LAK gives aluminum on the hafnium site in an amorphous HfO₂/amorphous SiO₂ stack between TiN(001) electrodes with 1.7 excess oxygen atoms per nm² (5.8 Å from the electrode's outer plane at interface 1 (with the amorphous HfO2), in the amorphous HfO2, at a site bonded to 7 O, 8.6×10¹³ per cm²) (remark: one site in one model; the charge is unsure) a defect charge state q at the Fermi level of the electrode of -1 e.
DFT (r2SCAN) predicts that a C-for-S substitution adjacent to a Ti-for-Mo substitution (C_S–Ti_Mo) in molybdenite (MoS₂) (No. 194) (2H polytype, at the measured lattice, charge 0, Cs symmetry, local vibrational mode: the 3rd highest of 3) (remark: may lie within the host's longitudinal optical band) has a fraction of the mode's kinetic energy localized on the defect's C atom of 0.58, a squared amplitude of the normalized mass-weighted eigenvector on a Ti atom 2.06 Å from the defect C of 0.16, a modal KE fraction (S neighbour, 2.01 Å from defect C) of 0.07, a squared amplitude of the normalized mass-weighted eigenvector on a Mo atom 1.99 Å from the defect C of 0.06, a squared amplitude of the normalized mass-weighted eigenvector on a Mo atom 2.00 Å from the defect C of 0.05 and a tilt of the defect C atom's oscillation direction away from the c-axis of 17 degrees.
r²SCAN+rVV10//rev-vdW-DF2 predicts that the reaction Al(CH3)3* + MoF6* → Al(CH3)3F* + MoF5* on Mo(111) (remark: this method puts whole depositions too far uphill) has a ΔE_rxn (species adsorbed separately) of -1.18 eV.
DFT (r2SCAN) predicts that a Zn atom (bonded to 5 O; 3.69 Å from the defect) at an O vacancy with one H 2.6 Å away (charge -1; as H on metal; the missing O was bonded to 2 In and 1 Zn; the metals nearest to the vacant site are Zn at 1.7 Å, In at 1.7 Å, In at 1.9 Å, In at 3.2 Å and Zn at 3.7 Å) in amorphous indium zinc oxide with an atomic In:Zn ratio of 1:2 (remark: such values missed their lab check; a learned potential made the glass; metals trap two of the electrons, and in HSE06 such forms are almost never as stable as charge +1; the sign means little, as η is near 1) has a ⁶⁷Zn quadrupolar coupling constant C_Q of 24.5 MHz and an EFG asymmetry parameter η of 0.91.
optB86b-vdW on r²SCAN geometries predicts that niobium impurity atoms dissolved in trigonal Ta₂C (No. 164) (chemical potentials bounded by the elemental phases or spontaneous vacancy formation, competing compounds not considered) (remark: the same calculation in r2SCAN missed its lab check) has an equilibrium activation energy for diffusion by the Ta vacancy mechanism, relative to its most stable site (Ta-rich limit) of 8.46 eV and a C-rich equilibrium activation enthalpy of diffusion via V_Ta, with its most stable site as the zero of energy of 7.46 eV.
r²SCAN+rVV10 predicts that a supported Zn_6 cluster on Ru(0001) with a quarter-monolayer (2×2) adlayer of hcp-site O (most stable isomer not lying flat on the surface) (remark: the slab's magnetism may be an artefact) has a shortest Zn-Zn internuclear distance in the cluster of 2.51 Å, a shortest interatomic distance to O in the surface of 2.13 Å, a sum of the Bader charges of the cluster atoms of 1.32 e, a ms of the cluster (Hirshfeld, net) of 0.0 μ_B and an E_adh, frozen free-cluster reference (positive = bound) of 8.59 eV.
ωB97M-V//r²SCAN+rVV10 gives the reaction La* + 3 F* + Htfac(g) → La vacancy + LaF2(tfac)(g) + HF(g) (tfac = trifluoroacetylacetonate) at a top La atom (originally bonded to 9 F) on LaF₃(0001) (simulation cell with a 1.33 nm² cross-section parallel to the surface) (remark: r2SCAN+rVV10 missed its lab check on which materials etch) an energy of the overall reaction per atom removed of 5.95 eV.
r²SCAN + one-dimensional multiphonon theory with HSE06 coupling predicts that substitutional C adjacent to an interstitial Cl atom (C_Si–Clᵢ) in c-Si (total magnetic moment 0 μB for q = +1 and 1 μB for q = 0) (remark: other routes probably dominate; such values missed their lab check badly, and real capture can be far faster) has a σp(T = 300 K) for direct multiphonon capture of a hole at a defect of charge 0 of 2.3e-19 cm².
r²SCAN+rVV10//rev-vdW-DF2 gives the reaction IrO(EtCp)* → IrO* + (EtCp)* on Ir(100) (remark: the same calculation in rev-vdW-DF2 missed its lab check; an adsorbate's ring lies on the surface, and has nearly left its metal) a reaction barrier measured from the adsorbed reactant of 0.43 eV.
PBEsol on r²SCAN+rVV10 geometries predicts that a slab of Pca2_1 Hf₀.₅Zr₀.₅O₂(111) in contact on both sides with the (111) surface of short-circuited rhodium electrodes (6 cation planes thick, ordered alloy, fcc Rh strained to fit the film, abrupt single-domain model, polarization counted from cubic fluorite, with 1/2 O removed for each outermost cation at its top interface) (remark: not checked against measurements; such voltages were far off in lab checks, mostly with the wrong sign) has a built-in voltage (ΦBn,top − ΦBn,bottom)/q at D = 0 of -0.21 V.
G₀W₀@r²SCAN + r²SCAN relaxation energies predicts that a Ce-for-Ga substitution (Ce_Ga) in cubic Ga₃AlP₄ (No. 215) (alloy with an ordered atomic arrangement) (remark: less sure for a partly filled d or f shell; a doubtful quasiparticle; not converged with the cell's size; not checked against measurements) has a (0/+1) charge transition level above the VBM of 0.62 eV.
LAK on r²SCAN geometries gives an O atom (bonded to 3 In and 1 Zn; 3.54 Å from the defect) at interstitial H (charge -1; as a hydroxyl; nearest metals Zn at 2.4 Å, Zn at 2.5 Å, In at 2.7 Å, In at 2.8 Å and In at 3.0 Å) in amorphous indium zinc oxide with an atomic In:Zn ratio of 2:1 (remark: such values missed their lab check; a learned potential made the glass; metals trap two of the electrons, and in HSE06 such forms are almost never as stable as charge +1; includes a lasting rearrangement of the glass) a ¹⁷O NMR quadrupolar coupling parameter C_Q of -2.31 MHz.
DFT (r2SCAN) predicts that an Au-for-Si substitution (Au_Si) in beta-SiC (total magnetic moment 2 μB for q = -1 and 1 μB for q = -2) (remark: the spin is unsure; one charge would lose its carrier to a band) has a mass-weighted atomic displacement between the relaxed -1 and -2 charge states of 0.87 amu^½ Å and a max. atomic displacement, -1/-2 of 0.05 Å.
r²SCAN+rVV10//rev-vdW-DF2 predicts that Si₂Cl₆ at Si-terminated MoSi₂(112) (tetragonal polymorph) precovered by 1.8 C₆H₆ per nm² (1.65 nm² of surface per periodic cell) (remark: the same calculation in rev-vdW-DF2 missed its lab check on clean surfaces; the clean surface's cell may differ in width) has an adsorption energy relative to that on the clean surface (positive = destabilized) of -0.14 eV.
r²SCAN+rVV10 gives a single Co adatom at a close-packed step of Rh(100) (remark: this method missed its lab check on barriers; the program warned about an electronic state; the slab's magnetism may be an artefact) an energy barrier for adatom hops across the upper terrace of 0.857 eV, an energy barrier for hops parallel to the step, at its lower edge of 0.603 eV, an Ea for step descent by hopping (initial state at the upper step edge) of 1.188 eV, an EES (hopping), descent saddle relative to terrace saddle of 0.443 eV, a step-edge exchange barrier for downward transport, referenced to the adatom at the upper edge of 1.050 eV and an Ehrlich–Schwoebel barrier for exchange (step-descent saddle energy minus terrace saddle energy) of 0.305 eV.
hybrid DFT (HSE06) predicts that a La-for-Hf substitution adjacent to an Y-for-Hf substitution (La_Hf–Y_Hf) in zircon-type HfSiO₄ (charge 0, spin 1, about C1 symmetry, nucleus: Hf with 8 O at 2.03 to 2.29 Å, 2.09 Å from the atom with the most spin) (remark: the defect's images may have set the spin's place) has a N↑ − N↓ in the atom's Voronoi cell of -0.013 electrons, a spin-up minus spin-down s occupation in the atom's PAW sphere of -0.001 electrons, an integrated p spin density inside the atomic PAW sphere of -0.001 electrons and a d-orbital spin population in the atom's PAW sphere of -0.012 electrons.
r²SCAN ΔSCF on r²SCAN+rVV10 geometries gives a C atom (bonded to 2 H and 2 C; one of 2 alike) of intact adsorbed BuSH on uncovered (0001) face of cobalt (at a coverage of 1.19/nm²) (remark: not checked against measurements; at best metastable, as a reacted form is lower; the hole is probably overscreened in this small cell) a core-level C 1s binding-energy shift (relative to C bonded to 2 H and 2 C in gaseous BuSH, the lower in binding energy of 2 such, after adding the adsorbate-free surface's work function) of -0.60 eV, an initial-state part of the C 1s shift (relative to C bonded to 2 H and 2 C in gaseous BuSH, the lower in binding energy of 2 such, after adding the adsorbate-free surface's work function) of 1.05 eV and a final-state (screening) part of the C 1s shift (relative to C bonded to 2 H and 2 C in gaseous BuSH, the lower in binding energy of 2 such, after adding the adsorbate-free surface's work function) of -1.65 eV.
PBEsol on r²SCAN geometries gives the recoil ejection of AlH from the surface of H-modified Al(111) (1.2 H nm⁻² added to the bare surface) (kick along the outward normal to the group AlH as a whole, which has 9 Al-Al and 2 H-Al bonds to the surface and whose Al lies 0.86 Å below the highest atom, 0.83 nm² cell at 0 K) (remark: the same calculation in r2SCAN missed its lab check on differences between elements' cohesive energies) a single-point removal energy of neutral AlH with no geometry optimization of 3.73 eV.
PBEsol on rescaled r²SCAN geometries predicts that a free-standing wire, 0.62 nm across and running along [111], of cubic ZrN (No. 225) (20 atoms per unit cell, composition Zr₁₀N₁₀) has a max. site magnetic moment of 0.33 μ_B, a lowest site magnetic moment (largest moment taken as positive) of -0.01 μ_B and a summed site magnetic moments Σm_i per 20-atom cell of 2.23 μ_B.
hybrid DFT (HSE06) gives a C-for-N substitution adjacent to an interstitial H atom (C_N–Hᵢ) in h-BN (No. 194) (at the measured lattice, charge -1, spin 1/2, about C3v symmetry, nucleus: H with 1 C at 1.29 Å, part of the defect and with the most spin) (remark: this charge is never the stable one) a smallest-magnitude principal value of the ¹H hyperfine tensor of 209 MHz, a middle principal ¹H HFC value by magnitude of 209 MHz and a ¹H A-tensor principal component of greatest magnitude of 272 MHz.
a collision-limit estimate on r²SCAN-D4//PBE0-D3(BJ) predicts that the gas-phase reaction Ni(C5Me5)2 → Ni(C5Me5) + C5Me5 (remark: not checked against measurements; a ground state's spin is unsure) has an upper bound on log10(k∞/s⁻¹) at 200 °C of -19.8, an upper bound on log10(k∞/s⁻¹) at 300 °C of -12.7 and an upper bound on log10(k∞/s⁻¹) at 400 °C of -7.7.
RPBE predicts that P segregated to the coincidence interface between Cu(111) and C-terminated 3C-SiC(1̄1̄1̄) (0.72 nm² of interface per solute atom, surface cell ratio 13:9, relative rotation 13.9°, residual SiC strain -1.4% / -1.4%) (remark: not checked against measurements; an idealized interface, with no sites tried inside the SiC) has an E_seg,min (from a bulk Cu substitutional site, negative if bound) of -0.76 eV.
HSE06 ΔSCF on r²SCAN+rVV10 geometries gives a C atom (in C2H3O2; bonded to 2 O and C) of reacted acetic acid (split into C2H3O2 (on La) and H (on O)) on hydroxylated hexagonal La₂O₃(0001) surface at a coverage of 10.0 OH nm⁻² (at a coverage of 0.83/nm²) (remark: not checked against measurements; one of several forms of this termination; the surface is metastable, as it has a lower form; other products may be lower; a little less sure, as it converged slowly) a C 1s CLS vs. the C site with 2 O and one C as bonded neighbors in gas-phase AcOH of -2.84 eV.
DFT (r2SCAN) gives gold impurity atoms dissolved in hexagonal ZrB₂ (No. 191) (chemical potentials bounded by the elemental phases or spontaneous vacancy formation, competing compounds not considered) (remark: not checked against measurements; may not be converged with the cell's size; this route is in doubt) a Zr-rich equilibrium activation enthalpy of interstitial diffusion, with its most stable site as the zero of energy of 10.58 eV and a B-rich equilibrium activation enthalpy of interstitial diffusion, with its most stable site as the zero of energy of 10.21 eV.